DFT results

According to r²SCAN, monoclinic PdTiCl6 in C2 has a density of 2.18 g/cm^3, a decomposition energy ΔEd (compound minus competing phases) of 28 meV atom⁻¹ and a cohesive energy of the solid of 3.44 eV atom⁻¹.
According to r²SCAN+rVV10, tetragonal Na2PtSi in I4/mmm has a heat of formation of 0.05 eV atom⁻¹.
According to G0W0@r²SCAN, before the exciton, orthorhombic InOCl in Pmmn has a theoretical QP gap Eg (G₀W₀, no e–h interaction) of 4.34 eV.
At the a learned potential, on slabs that it relaxed and DFT didn't level, tetragonal Ag2ZnSiTe4 in I-42m (face: (0 0 1)) shows a Wulff-averaged surface energy from slabs optimized by a machine learning interatomic potential without DFT relaxation of 0.42 J/m², an area fraction of the dominant facet family in the Wulff shape (MLIP-relaxed slabs, no DFT relaxation) of 37 %, an equilibrium morphology flatness from MLFF-optimised slabs without DFT re-optimisation of 1.14, an elongation of the equilibrium crystal shape from slabs relaxed with a machine-learned potential rather than DFT of 1, an equilibrium morphology sphericity (slabs optimised by ML potential, not by DFT) of 0.95 and a Wulff area fraction of {001} from slabs relaxed with a machine-learned potential and not with DFT of 14 %.
According to r²SCAN, hexagonal Sc3Hf2Ga3 in P63/mcm has a cell volume per atom of 20.5 Å³ per atom.
According to r²SCAN+rVV10, monoclinic CsAuSiS3 in C2/m has a net magnetic moment μ of 0.00 Bohr magnetons per atom.
According to r²SCAN, NaLaHf2S6 in C2/m has a rigidity modulus of 18 GPa and an elastic modulus of 44 GPa.
At the r²SCAN level, orthorhombic Os2GeSi2 (111) in Pbcn (remark: perhaps lowered by a distortion) shows a surface energy of 2.13 J/m².
At the HSE level, Be2Ga5P5Se2 in R3m shows a theoretical bandgap of 2.21 eV.
At the LDA level, cherepanovite (RhAs) shows an incompressibility of 193 GPa.
According to r²SCAN, rhombohedral K2Ba5Mg3H18 in R-3m has a density of 3.27 g/cm^3, a decomposition energy ΔEd (compound minus competing phases) of 52 meV atom⁻¹ and a cohesive energy of the solid of 2.58 eV atom⁻¹.
According to r²SCAN, triclinic Al16O23 in P1 has a rigidity modulus of 109 GPa and an elastic modulus of 276 GPa.